First-principles data

According to PBEsol, Pb substituting for Sn in Li2Sn2Se3 (space group P-1) (1 in 10) has a theoretical HOMO-LUMO gap of 0.000 eV.

At the r2SCAN+rVV10 level, OsClBr3 (space group Cc) shows a theoretical HOMO-LUMO gap of 0.124 eV.

According to r2SCAN+rVV10, Au replacing Te (3-fold site) in β-As2Te3 (1-in-21 replacement) has a theoretical HOMO-LUMO gap of 0.000 eV.

At the PBEsol level, a neutral Ga interstitial in Ga8AsSb7 (space group Amm2) (32-atom supercell) shows a theoretical HOMO-LUMO gap of 0.000 eV.

At the SCAN+rVV10 level, P replacing Sb (next to 3 Cd and 1 Sb) in Cd3Tl2Sb3 (space group P-1) (1-in-12 replacement) shows a theoretical HOMO-LUMO gap of 0.034 eV.

At the r2SCAN level, Bi replacing Te in stannite Cu2CdGeTe4 (x_Bi = 12.5%) shows a theoretical HOMO-LUMO gap of 0.000 eV.

At the HSE06@PBE level, C replacing N (next to 4 Hf and 1 N) in Hf2N2O (space group C2/m) (x_C = 8.33%) shows a theoretical HOMO-LUMO gap of 1.279 eV, a total spin moment per cell of 1 μB and a maximum local spin moment of 0.143 μB.

At the HSE06 level, Na replacing Ba (site 2 of 2) in BaTiO3 (space group C2221) (1-in-6 replacement) shows a theoretical HOMO-LUMO gap of 1.833 eV, a total spin moment per cell of 1 μB and a maximum local spin moment of 0.497 μB.